(102)-oriented Cu5LiAs2Se8 surface (space group P-4) by RPBE (remark: on the LiCu2AsSe4 side of (102), next to As, Li and Se, at a higher saddle than the lowest, with the bond at 1.49 Å) => RPBE transition-state energy for O2 dissociation 0.82 eV